{"compound": "W2TeMoO12", "space_group": "Pmmm", "method": "SCAN", "remark": "doubtful: it includes the strain energy of another functional's geometry", "energy of mixing from W3MoO12 and Te3MoO12 in the P4/mmm structure [meV/atom]": -15.27}